Simulation summary

Task: estimate the rev-vdW-DF2 result for monolayer WSe2 supported by a polar CuBiP2Se6 monolayer (2×2 top layer, 1×1 polar bottom layer strained to fit, its intrinsic dipole pointing to WSe2 above its Cu side) (remark: not checked against measurements).
Answer: vacuum-aligned VBM of WSe2 (vacuum taken below the polar layer) -5.665 eV, ΔE_C (WSe2 − polar layer) 0.583 eV and E_C of WSe2 relative to E_vac on the polar-layer side of the stack -4.124 eV